DFT results

La2ScPt4Ga3 (P-4m2), neutral Pt-on-Ga antisite (8-fold site), 30-atom cell by HISS → near-Fermi-level density of states (DOS, window half-width ≈ 0.4 eV) 0.511 states/eV per atom
Ir₇V (Fm-3m, no. 225), neutral missing Ir atom (next to 12 Ir), calculated in a cell of 32 atoms by HSE06 → near-Fermi-level density of states (DOS, window half-width ≈ 0.4 eV) 0.578 states/eV per atom
Lu2Sc2HfN4 (Cm) by PBEsol → near-Fermi-level density of states (DOS, window half-width ≈ 0.4 eV) 0.315 states/eV per atom, excess enthalpy over a mechanical mixture of I4/m Sc₄HfN₄ and I4/m Lu₄HfN₄ 15.94 meV/atom
Rh₄RuV (P2/m, no. 10) by WC → near-Fermi-level density of states (DOS, window half-width ≈ 0.4 eV) 1.037 states/eV per atom
Ba5Ga5Sn (P-6m2) by MVS → near-Fermi-level density of states (DOS, window half-width ≈ 0.4 eV) 0.336 states/eV per atom
MoTiCN (P6₃mc, no. 186) by r2SCAN → near-Fermi-level density of states (DOS, window half-width ≈ 0.4 eV) 0.399 states/eV per atom, spin polarization ratio near the Fermi energy -7.56 %, maximum site-projected spin moment 0.517 μB
ordered Sn₀.₆Ge₀.₃Si₀.₁ (Cm, no. 8), neutral missing Sn atom (site 2 of 6), calculated in a cell of 30 atoms by HSE06 → near-Fermi-level density of states (DOS, window half-width ≈ 0.4 eV) 0.212 states/eV per atom
Ti₅ZrC₆ (P-3m1, no. 164), B-on-C substitution (site 1 of 3), 1 of 24 replaced by HSE06 → near-Fermi-level density of states (DOS, window half-width ≈ 0.4 eV) 0.115 states/eV per atom
SrPt2Zn4 (P42/mnm) by r2SCAN+SOC → near-Fermi-level density of states (DOS, window half-width ≈ 0.4 eV) 0.280 states/eV per atom
Pt5SnP (P4/mmm) by HSE12 → near-Fermi-level density of states (DOS, window half-width ≈ 0.4 eV) 0.252 states/eV per atom
PtTi₁₀Sb₅ (I422, no. 97), neutral Ti antisite on the Sb site (next to 10 Ti), calculated in a cell of 32 atoms by r2SCAN+D3(BJ)-ATM+SOC → near-Fermi-level density of states (DOS, window half-width ≈ 0.4 eV) 0.894 states/eV per atom
AlB₂ (aluminum diboride) (P6/mmm, no. 191), Au-on-Al substitution, 1 of 24 replaced by GAM → near-Fermi-level density of states (DOS, window half-width ≈ 0.4 eV) 0.132 states/eV per atom
ordered PtSe₁.₅Te₀.₅ (P3m1, no. 156), neutral Se antisite on the Pt site (site 3 of 4), calculated in a cell of 36 atoms by vdW-DF-cx → near-Fermi-level density of states (DOS, window half-width ≈ 0.4 eV) 0.308 states/eV per atom
Mg3Cu2Zn2P4 (P-3m1), neutral Cu-on-Zn antisite, 33-atom cell by r2SCAN-L → near-Fermi-level density of states (DOS, window half-width ≈ 0.4 eV) 0.111 states/eV per atom
Al₂GaNiRh₂Ti₃ (Amm2, no. 38), neutral missing Ti atom (site 2 of 2), calculated in a cell of 27 atoms by r2SCAN → near-Fermi-level density of states (DOS, window half-width ≈ 0.4 eV) 0.601 states/eV per atom
RuMoV (P4/nmm, no. 129) by r2SCAN → near-Fermi-level density of states (DOS, window half-width ≈ 0.4 eV) 0.699 states/eV per atom